Computed values

surface-bound MoOCl₃ on silicon-terminated tetragonal MoSi₂(112); rev-vdW-DF2 (remark: some starts fell apart, so it may be short-lived); d_Mo–O of the adsorbed species: 2.09 angstrom
gas-phase reaction Rh(Me-amd)(CO)2 → Rh(CO)2 + Me-amd, Me-amd: N,N'-dimethylacetamidinate; ωB97M(2)//PBE0-D3(BJ) (remark: not checked against measurements; far from the other functionals); enthalpy of reaction at 298 K: 405.4 kJ/mol
vapor-phase SiCl₂ insertion into a bond of SiH₂Cl₂ producing SiH₂ClSiCl₃; transition-state theory with Eckart tunneling on r²SCAN-D4//ωB97X-D3(BJ) (remark: the same calculation in ωB97M-V missed its lab check on rates; may be far slower at low pressure); log₁₀ of the rate coefficient in cm³ molecule⁻¹ s⁻¹ at 100 °C in the high-pressure limit: -18.0; log₁₀ of the rate coefficient in cm³ molecule⁻¹ s⁻¹ at 200 °C in the high-pressure limit: -17.3; log₁₀ of the rate coefficient in cm³ molecule⁻¹ s⁻¹ at 300 °C in the high-pressure limit: -16.8; log₁₀ of the rate coefficient in cm³ molecule⁻¹ s⁻¹ at 400 °C in the high-pressure limit: -16.4
the gas-phase ion-pair formation e⁻ + RuF(CO)4 → RuF(CO)3⁻ + CO⁺ + e⁻; PBE0-D3(BJ)//ωB97X-D3(BJ) (remark: not checked against measurements); thermodynamic energy threshold E_thr at 0 K: 12.39 eV
amorphous In-Ga-Zn oxide (In:Ga:Zn = 2:1:2), O atom (neighbours Zn at 2.01 Å (which has 4 O), In at 2.13 Å (4 O), In at 2.17 Å (5 O), Zn at 2.24 Å (5 O); 3.65 Å from the defect) at an O vacancy (charge +1; the missing O was bonded to 3 In; nearest metals In at 2.1 Å, In at 2.2 Å, In at 2.6 Å, In at 3.3 Å and Zn at 3.5 Å); r2SCAN (remark: not checked against measurements; a learned potential made the glass; this form is never the stable one in HSE06); isotropic component of the ¹⁷O hyperfine tensor: -30.6 MHz; smallest-magnitude ¹⁷O A-tensor principal component: -20.5 MHz; intermediate-magnitude ¹⁷O A-tensor principal component: -20.5 MHz; ¹⁷O hyperfine principal value (largest in magnitude): -50.8 MHz
bixbyite diindium trioxide (Ia3̄), indium-site palladium, charge-state-specific ground-state geometry; HSE06 (remark: not checked against measurements); trace of the relaxation volume tensor for q = +1, E_F at the VBM: -6.7 Å3; relaxation volume (charge state +1, electron reservoir at the CBM): -0.7 Å3; gradient of formation energy against tensile biaxial strain, (001) plane, charge +1, p-type limit (E_F at VBM): 73 meV/%; rate of change of the formation energy with uniaxial-stress tensile strain along [110], q = +1, Fermi energy at the valence band edge, lowest value over orientations: 16 meV/%; strain coefficient of the formation energy (tension positive) for uniaxial loading along [110] with free lateral relaxation, most positive over orientations, charge +1, Fermi level at E_V: 33 meV/%
gaseous InF3(thf), name: trifluoro(tetrahydrofuran)indium; binary-encounter-Bethe (BEB) theory on Hartree-Fock orbitals with an ωB97M-V threshold (remark: not checked against measurements); 12 eV total electron ionisation (EI) cross-section: 0.0376 Å²; 15 eV total electron ionisation (EI) cross-section: 0.363 Å²; 20 eV total electron ionisation (EI) cross-section: 2.83 Å²; 30 eV total electron ionisation (EI) cross-section: 7.89 Å²; 50 eV total electron ionisation (EI) cross-section: 13.5 Å²; 70 eV total electron ionisation (EI) cross-section: 15.5 Å²
a free-standing (110) film of 4 cation layers cut from tetragonal (P42/nmc) ZrO2, indexed on a 3.6 × 3.6 × 5.2 Å cell, bare, held to its symmetry; HSE06 on r²SCAN+rVV10 geometries (remark: not checked against measurements; keeps its phase only while its symmetry is held; the k-mesh can miss a band edge); bulk-referenced electron affinity (average of the two surfaces): 3.22 eV
gas-phase dissociative ionization e⁻ + NMe3 → CH2NMe2⁺ + H + 2 e⁻, parent molecule: trimethylamine; B2GP-PLYP-D3(BJ)//ωB97X-D3(BJ) (remark: this method's mean absolute error is over its lab check's limit); thermodynamic energy threshold E_thr at 0 K: 9.27 eV
reaction HF* → F* + H* on N-terminated ε-TaN(10-11); harmonic transition-state theory on optB88-vdW//rev-vdW-DF2 (remark: the same calculation in rev-vdW-DF2 missed its lab check on barriers; no saddle, as the path falls straight to the products; a reactant or product has no intact minimum); log10 of the reverse rate constant in s⁻¹ at 300 °C, per site at unit coverages: -10.4
amorphous WO₃ slab model of tungsten native oxide with 4.1 OH/nm² relative to an amorphous SiO₂ slab with 4.1 OH/nm², initial uptake of MoO2Br2 with no inhibitor, at 10 Pa precursor; transition-state theory on optB88-vdW//r²SCAN+rVV10 (no better than guessing on published processes) (remark: r2SCAN+rVV10 missed its lab check on sticking probabilities; first steps on ideal surfaces, not a film's selectivity; one patch of a glass that a learned potential made; the limits are for a further step that takes 1 s or no time; the slab has a lower form; this approach missed its lab check on selectivity); lower bound of log10 of the oxidized-W-to-SiO₂ uptake-rate ratio at 250 °C: -1.6; lower bound of log10 of the oxidized-W-to-SiO₂ uptake-rate ratio at 400 °C: -1.2; lower bound of log10 of the oxidized-W-to-SiO₂ uptake-rate ratio at 550 °C: -1.0; log10 of the oxidized-W/SiO₂ uptake rate ratio, upper limit, at 250 °C: 4.1; log10 of the oxidized-W/SiO₂ uptake rate ratio, upper limit, at 400 °C: 3.3; log10 of the oxidized-W/SiO₂ uptake rate ratio, upper limit, at 550 °C: 2.7
amorphous InGaZnO4 (cooled at 3 K/ps), O atom (bonded to 2 In, 1 Ga and 1 Zn; 2.78 Å from the defect) at interstitial H (charge -1; as a hydroxyl; nearest metals Ga at 2.4 Å, Ga at 2.4 Å, Zn at 2.5 Å, In at 3.1 Å and In at 3.2 Å); HSE06 on r²SCAN geometries (remark: such values missed their lab check; a learned potential made the glass; metals trap two of the electrons, and in HSE06 such forms are almost never as stable as charge +1; includes a lasting rearrangement of the glass); NQCC C_Q for ¹⁷O: -2.13 MHz
4H-carborundum, pair made of a carbon-on-silicon antisite defect and the oxygen interstitial, 4H polytype, charge 0, C1 symmetry, local vibrational mode: the 5th highest of 6, in a phonon gap; r2SCAN (remark: its lab check passed, but had no case like this); vibrational frequency in the harmonic approximation: 666 1/cm; harmonic wavenumber after ¹⁶O → ¹⁸O isotopic substitution of the defect's oxygen: 665 1/cm; vibrational frequency in the harmonic approximation with the defect's C labelled as ¹³C rather than ¹²C: 662 1/cm
amorphous ternary oxide containing gallium and zinc in a mole ratio of 5 to 1, Ga atom (bonded to 4 O; to 5 O without the defect; 2.20 Å from the defect) at an O vacancy holding one H (charge +1; as H on metal; the missing O was bonded to 3 Ga; nearest metals Ga at 1.7 Å, Ga at 1.8 Å, Ga at 2.2 Å, Ga at 3.5 Å and Ga at 3.5 Å); r2SCAN (remark: not checked against measurements; a learned potential made the glass; without the cell's charged background, about 0.2 eV higher per unit of positive charge; with the core hole its sign may differ); initial-state contribution to the Ga 1s binding energy shift from the average over Ga atoms in the defect-free film: 0.67 eV; initial-state Ga 1s core-level shift (CLS) from the same atom's binding energy in the pristine structure: 0.15 eV
clean copper (111) surface, tricarbonyl(trimethylenemethane)ruthenium adsorbed on a full inhibitor layer of hexafluoroacetylacetone (enol) (bound by Hhfac → C5HO2F6* + ½ H2; 2.7 per nm²), A = 1.48 nm², P = 10 Pa; transition-state theory on optB88-vdW//r²SCAN+rVV10 (remark: not checked against measurements; with estimated vibrations); log10 θ_eq of the intact molecule at 250 °C, neglecting reactions: -9.4
formation of cyclo[C(CH₂CH₃)(Si)CHCHCHCH]* and H* from cyclo[C(CH₂CH₃)(SiH)CHCHCHCH]* on the NiSi(111) facet with Ni/Si termination; harmonic transition-state theory on r²SCAN+rVV10//rev-vdW-DF2 (remark: the same calculation in rev-vdW-DF2 missed its lab check on barriers; the surface itself rearranges); log10(k_f/s⁻¹) at 200 °C: 6.9; log10(k_f/s⁻¹) at 300 °C: 8.0; log10(k_f/s⁻¹) at 400 °C: 8.8
Si-terminated C54-TiSi₂(111) with one Ti atom 4.7 Å below the surface replaced by P, unit cell with a < b < c; RPBE on rescaled rev-vdW-DF2 geometries (remark: the same calculation in rev-vdW-DF2 missed its lab check on pure metals; the clean surface is partly reconstructed); P-on-Ti defect formation energy E_f (chemical potentials: gas-phase PH₃ − 3/2 H₂ for P, elemental solid for Ti): 4.02 eV
low-density amorphous SiO₂, one CO2 molecule, single-cell bottleneck in a ring containing 9 silicon and 9 oxygen atoms, center-to-nearest-atom distance 2.34 Å in the pristine glass, closest approach 2.56 Å between C and O, evaluated at the transition state; r²SCAN+rVV10 (remark: the glass is a bond-switching model); highest harmonic eigenfrequency of the guest with the glass immobilised: 2410 1/cm; 2nd highest harmonic frequency of the guest (host atoms fixed): 1350 1/cm; rigid-host harmonic frequency ω of guest mode 3 (in descending order of frequency): 640 1/cm; 4th highest guest harmonic frequency in the frozen-host approximation: 630 1/cm; 5th highest guest harmonic frequency in the frozen-host approximation: 270 1/cm; 6th highest guest harmonic frequency in the frozen-host approximation: 170 1/cm
vacuum-separated HfO₂ (100) slab containing 8 cation planes and constructed from the tetragonal structure (space group P42/nmc), indices based on a 3.6 × 3.6 × 5.2 Å unit cell, F substituted for 3 O per 37 Å² on each face, 2 F per O removed; r²SCAN+rVV10 (remark: not checked against measurements; it may have no barrier to the lower form; only metastable); cation layer 1–2 spacing change vs. bulk (layer 1 on the higher-E_vac side): 10.2 %; cation layer 2–3 spacing change vs. bulk (layer 1 on the higher-E_vac side): -2.6 %; cation layer 3–4 spacing change vs. bulk (layer 1 on the higher-E_vac side): 3.1 %; cation layer 4–5 spacing change vs. bulk (layer 1 on the higher-E_vac side): -1.4 %; cation layer 5–6 spacing change vs. bulk (layer 1 on the higher-E_vac side): -0.4 %; cation layer 6–7 spacing change vs. bulk (layer 1 on the higher-E_vac side): 8.9 %
ring-opening step cyclo[C(CHC)CCCHCH]* -> CCHCHC(C)CHC* on the Ru(0001) surface; optB88-vdW//rev-vdW-DF2 (remark: not checked against measurements); Δ_rE for separately adsorbed species: -0.82 eV
a-InGaZnO (In:Ga:Zn = 2:3:1), Ga atom (with a share of the trapped electrons; neighbours O at 1.94, 2.01 and 2.05 Å; nearest metal In at 2.68 Å; 1.8 Å from the defect) at an O vacancy holding one H (charge -1; as H on metal; the missing O was bonded to 1 In and 2 Ga; nearest metals Ga at 1.8 Å, Ga at 1.8 Å, In at 2.1 Å, Ga at 3.6 Å and Ga at 3.6 Å); r2SCAN (remark: a learned potential made the glass; it may ionize in a larger cell; metals trap two of the electrons, and in HSE06 such forms are almost never as stable as charge +1); s-electron gain inside the atomic sphere vs. the same atom with no defect: 0.20
Si(100)-(2×1), with one H on each dimer atom, surface Si atom (bonded to H and 2 Si, and to P of the adsorbate; level with the adsorbate-free surface's top heavy atom) beside reacted PCl3 (split into Cl2P (on Si) and Cl (on Si)), coverage 0.85 per nm²; HSE06 ΔSCF on r²SCAN+rVV10 geometries (remark: its lab check passed, but had no case like this; other products may be lower); Si 2p3/2 XPS peak position on a binding-energy scale zeroed at the adsorbate-free surface's vacuum level and calibrated with one measured line: 104.33 eV; ΔBE(Si 2p3/2) vs. the substrate peak: 0.42 eV
H_i point defect near the interface of a-HfO₂ on a-SiO₂, 4.0 Å inside a-SiO₂ from interface 2, coordinated by 1 O (q = +1) or 1 Si (q = -1); HSE06 (remark: one site in one model; its depth differs with its charge); net magnetic moment (spin only) in charge state -1: 0.00 μ_B; d_min of the H atom (bond to Si, q = -1): 1.461 angstrom; q_IAO(H), charge state -1: -0.18 e
a-InGaZnO (In:Ga:Zn = 1:2:1), O atom (neighbours Ga at 1.88 Å (which has 4 O), Ga at 1.93 Å (4 O), In at 2.11 Å (6 O), In at 2.51 Å (6 O); 2.37 Å from the defect) at an O vacancy holding one H (charge -1; as H on metal; the missing O was bonded to 1 In and 2 Ga; nearest metals In at 1.6 Å, Ga at 1.7 Å, Ga at 2.0 Å, Zn at 3.4 Å and In at 3.8 Å); HSE06 on r²SCAN geometries (remark: such values missed their lab check; a learned potential made the glass; metals trap two of the electrons, and in HSE06 such forms are almost never as stable as charge +1); NQCC C_Q for ¹⁷O: 3.43 MHz; EFG asymmetry parameter η: 0.30
gas-phase reaction Ge(OMe)4 → Ge(OMe)3 + OMe; a collision-limit estimate on PBE0-D3(BJ) (remark: not checked against measurements); upper-limit estimate of log10(k_∞ / s⁻¹) at T = 200 °C: -19.3; upper-limit estimate of log10(k_∞ / s⁻¹) at T = 300 °C: -12.5; upper-limit estimate of log10(k_∞ / s⁻¹) at T = 400 °C: -7.8
SiGe (F-43m) at a substitutional In doping level of 3.7×10²⁰ cm⁻³ (Ge-site dopant fraction x = 1.56%), ordered alloy, neutral dopants in a periodic supercell, undoped r2SCAN lattice parameters, without SOC; LAK on r²SCAN geometries (remark: not checked against measurements); p/N_A: 1
bare W(110) vs. amorphous Si₃N₄, NH₂ and NH densities 4.3 and 4.3 nm⁻², initial uptake of bis(tert-butylimido)bis(dimethylamido)molybdenum after the inhibitor trimethoxy(propyl)silane (100 Pa; a layer with a one-molecule gap in each cell wherever it stays), at 10 Pa precursor; transition-state theory on r²SCAN+rVV10 (no better than guessing on published processes) (remark: this method missed its lab check on sticking probabilities; first steps on ideal surfaces, not a film's selectivity; one patch of a glass that a learned potential made; the slab has a lower form; this approach missed its lab check on selectivity); log10 uptake rate on W(110) minus log10 uptake rate on Si₃N₄ at 150 °C: 4.6
the gas-phase dissociative ionization e⁻ + NH2F → NHF⁺ + H + 2 e⁻; CCSD(T)//ωB97X-D3(BJ) (remark: not checked against measurements; a ground state's spin is unsure; spin-contaminated); thermodynamic energy threshold E_thr at 0 K: 15.54 eV
Ru/Ti(0001) (single adatom), non-reacted adsorption configuration; r²SCAN+rVV10 (remark: this method missed its lab check; the slab's magnetism may be an artefact); E_b = E_slab + E_atom − E_slab+atom: 6.46 eV
scandium-doped wurtzite AlN (25% of cation sites) with dopants only in alternate basal planes, unstrained single-domain Al₃₆Sc₁₂N₄₈ supercell; HSE06; piezoelectric strain constant d33: 11.1 pm/V; piezoelectric strain constant d31: -4.3 pm/V; piezoelectric strain constant d15: -3.1 pm/V; d33,f with in-plane substrate clamping, along c: 7.03 pm/V
Si₄₂C₁₀O₆₄ model of amorphous silicon oxycarbide containing 9 at.% carbon and no hydrogen, one Cl2 molecule, in the ring of 7 Si and 7 O forming one cell's limiting constriction, whose centre lies 2.24 Å from the nearest atom of the undistorted network, shortest contact 2.63 Å for Cl···O; PBE0-D3(BJ) on r²SCAN+rVV10 geometries (remark: not checked against measurements; the glass is a bond-switching model; for the intact gas, which may also react with the glass); overall permeation barrier along the optimal minimum-energy path (MEP) through the glass, referenced to the isolated gas species: 1.80 eV; migration barrier from the lowest-energy site to the highest saddle point on the most favorable path through the glass: 2.41 eV
the gas-phase reaction GeCl4 + HF → GeFCl3 + HCl; PBE0-D3(BJ); enthalpy of reaction at 298 K: 11.2 kJ/mol; ΔrS(298 K, 1 bar): 14 J/(mol K)